O at the Σ9 (221)[1-10] symmetric tilt grain boundary in fcc Rh (most stable interstitial site, one solute atom per 0.87 nm²) was studied in DFT (r2SCAN) (remark: this method missed its lab check), where its solute trapping energy relative to an interstitial site in bulk Rh, negative if trapped equals -0.99 eV. Within RPBE, interfacial H in the Rh(111)/N-TiN(111) coincidence interface (N-terminated TiN) (interfacial solute density of one atom per 1.00 nm², 16:13 surface cells in coincidence at 13.9°, TiN side strained by -0.4% and -0.4%) (remark: not checked against measurements; an idealized interface, with no sites tried inside the TiN) is found to have a segregation energy from interstitial solution in bulk rhodium to the energetically most favourable site (negative if bound) of -0.02 eV. H segregated to the coincidence interface between Rh(111) and N-terminated wurtzite AlN(000-1) (interfacial solute density of one atom per 0.75 nm², 4:3 surface cells in coincidence at 30°, AlN side strained by -0.1% and -0.1%) was studied in DFT (r2SCAN) (remark: not checked against measurements; an idealized interface, with no sites tried inside the AlN), where its segregation energy from interstitial solution in bulk rhodium to the energetically most favourable site (negative if bound) equals -0.09 eV. N at the coincidence interface of Rh(111) with Ta-terminated WC-type TaN(0001) (one solute atom per 1.00 nm², matched at 16:13 surface cells, rotated by 13.9°, TaN strained by 1.5% and 1.5%) was studied in RPBE (remark: not checked against measurements; an idealized interface, with no sites tried inside the TaN), where its segregation energy from interstitial solution in bulk rhodium to the energetically most favourable site (negative if bound) equals -2.09 eV. Within DFT (PBEsol), O at the Rh(111)/Ti(0001) coincidence interface (1 solute per 1.00 nm², 16:13 surface unit cell match, twist angle 13.9°, Ti strain 1.6% and 1.6%) (remark: not checked against measurements; an idealized interface, with no sites tried inside the Ti; a lower structure may exist) is found to have a segregation energy from interstitial solution in bulk rhodium to the energetically most favourable site (negative if bound) of -5.83 eV. Within DFT (PBEsol), hydrogen at the coherent Rh(111)//Ru(0001) interphase boundary (1 solute per 0.75 nm², 1:1 surface unit cell match, twist angle 0°, Ru strain -0.6% and -0.6%) (remark: not checked against measurements; an idealized interface, with no sites tried inside the Ru) is found to have a segregation energy from interstitial solution in bulk rhodium to the energetically most favourable site (negative if bound) of -0.04 eV. C impurity at the coincidence-matched Rh(111)/Ta(110) (bcc) heterointerface (1 solute per 0.75 nm², 6:5 surface unit cell match, twist angle 19.5°, Ta strain -0.4% and -2.4%) was studied in RPBE (remark: not checked against measurements; an idealized interface, with no sites tried inside the Ta), where its segregation energy from interstitial solution in bulk rhodium to the energetically most favourable site (negative if bound) equals -0.86 eV. Within DFT (r2SCAN), O at the Rh(111)/β-Si3N4(0001) coincidence interface (interfacial solute density of one atom per 1.56 nm², 25:3 surface cells in coincidence at 30°, Si3N4 side strained by 2% and 2%) (remark: not checked against measurements; an idealized interface, with no sites tried inside the Si3N4) is found to have a segregation energy from interstitial solution in bulk rhodium to the energetically most favourable site (negative if bound) of -2.76 eV. O at the coincidence interface of Rh(111) with O-terminated α-quartz SiO2(0001) (interfacial solute density of one atom per 0.81 nm², 13:4 surface cells in coincidence at 13.9°, SiO2 side strained by -1.5% and -1.5%) was studied in DFT (r2SCAN) (remark: not checked against measurements; an idealized interface, with no sites tried inside the SiO2), where its segregation energy from interstitial solution in bulk rhodium to the energetically most favourable site (negative if bound) equals -2.04 eV. Within rev-vdW-DF2, O dopant at the coincidence-site-lattice interface between Rh(111) and two stacked graphene sheets (one solute atom per 0.81 nm², matched at 13:16 surface cells, rotated by 13.9°, graphene strained by -1.6% and -1.6%) (remark: not checked against measurements; an idealized interface, with no sites tried inside the graphene) is found to have a segregation energy from interstitial solution in bulk rhodium to the energetically most favourable site (negative if bound) of -2.97 eV.